DFT results

PBEsol run on intermetallic ZrTi₂CuCd₂ (I4/mmm), with the lattice vectors of ZrTi₂CuIn₂ finished: N(E) within ~0.4 eV of E_F = 1.143 states/eV per atom, spin polarisation of the electronic states near the Fermi level = -3.17 %, largest local magnetic moment (spin contribution) = 0.678 Bohr magnetons
r2SCAN+rVV10 run on TaF₂Cl₂ (P2/c), at 4.5 GPa finished: cell length a = 3.980 Å, b = 7.996 Å, lattice parameter c = 5.116 Å, ρ = 5.912 g/cm^3, average nearest-neighbor distance ⟨d_NN⟩ = 2.117 Å, average nearest-neighbor distance at the 6-coordinate Ta site = 2.138 Å
MGGAC run on Ga₄GeAs₂Se (I4̄2m) finished: theoretical band gap = 1.90 eV
r2SCAN+SOC run on cesium yttrium cadmium iodide CsYCdI₆ (P312) finished: conduction-band effective mass = 0.79 m_e
r2SCAN run on intermetallic CrSn₂ (P6₂22) (remark: not the ground state) finished: ρ = 7.148 g/cm^3, average nearest-neighbor distance ⟨d_NN⟩ = 3.078 Å, cell length a = 5.380 Å, lattice parameter c = 8.046 Å, average nearest-neighbor distance at the 10-coordinate Sn site = 3.105 Å
PBEsol run on Pb2ZnSnSe4 (R-3m) finished: formation energy = -0.45 eV per atom
HSE06 run on Nb2Cr3Co (R-3m) finished: bulk modulus K = 254 GPa
HISS run on Ga2NP (R3m), +2% uniaxial strain along [1-100] finished: theoretical band gap = 0.00 eV
OFR2 run on intermetallic Ca₂ZnNi₂ (Immm), under biaxial strain of +1.6% in the (100) plane, other dimensions fixed finished: N(E) within ~0.2 eV of E_F = 0.522 states/eV per atom, energy relative to the unstrained structure = 3.194 meV atom⁻¹, average of the two in-plane principal stresses (tension taken as positive) = 2.059 GPa
r2SCAN run on Rb₂KTeH (P4/mmm), uniaxial strain ε = +1% along [100] finished: static dielectric constant = 11.9
HISS run on Rb₄Au₂HCl (P2/m) finished: atomic volume = 38.1 Å^3/atom
PBEsol run on Ga₃PAsBi (Imm2) finished: formation energy = -0.14 eV per atom